First-principles data

| compound | functional | remark | result |
|---|---|---|---|
| Langmuir–Hinshelwood step AlCl(a) + H(a) → Al(a) + HCl(a) on the (110) face of Mo | r2SCAN+rVV10//rev-vdW-DF2 | this method puts whole depositions too far uphill | surface reaction energy ΔE, each adsorbate in its own cell 2.33 eV |
| Langmuir–Hinshelwood step cyclo[C(C(CH₂)(CH₃))CHCHC(CH₃)CHCH](a) + O(a) → cyclo[C(C(CH₂)₂)CHCHC(CH₃)CHCH](a) + OH(a) over Ru(10-15) | harmonic transition-state theory on rev-vdW-DF2 | this method missed its lab check on barriers | log10 of the site-normalized forward rate constant in s⁻¹ at unit coverages, 200 °C -1.4; log10 of the site-normalized forward rate constant in s⁻¹ at unit coverages, 300 °C 1.1; log10 of the site-normalized forward rate constant in s⁻¹ at unit coverages, 400 °C 2.9; log10 of the reverse rate constant in s⁻¹ at 300 °C, per site at unit coverages 0.5 |